Calculated properties

## Cu2 Sb2 Sr1 in Cmme, Sb-site Cd (5-fold site), on 1 of 12 sublattice sites
GGA-PBEsol results
substitutional energy: 1.2 eV

## Mg4 O5 Zn1 in Immm, Zn-site In, on 1 of 5 sublattice sites
PET-OMat-S (machine-learned potential) results
substitutional energy: 2.0 eV

## WMoO2S2 in P-6m2, N substituting for S, 1 in 8
PBE+D3(BJ) results
substitutional energy: 1.5 eV

## Br1 Cl1 H2 Sr2 in P4mm, Cl-site S, on 1 of 4 sublattice sites
PBE+D3(BJ) results
remark: doubtful: it includes the strain energy of another functional's geometry
substitutional energy: 2.8 eV

## C2 Hf1 Si1 in P3m1, Si-site Ga (site 3 of 3), on 1 of 9 sublattice sites
GGA-PBEsol results
substitutional energy: 1.9 eV

## C1 Nb1 Ta1 in P3m1, Nb-site Hf, on 1 of 9 sublattice sites
GGA-PBEsol results
substitutional energy: -0.1 eV

## CuPt-ordered InAlP2 in R3m, Ge substituting for In, 1 in 7
PET-OMat-S (machine-learned potential) results
substitutional energy: 0.5 eV

## Al7 As2 P2 Sb3 in Cm, As-site Si (site 1 of 2), on 1 of 6 sublattice sites
GGA-PBEsol results
substitutional energy: 1.8 eV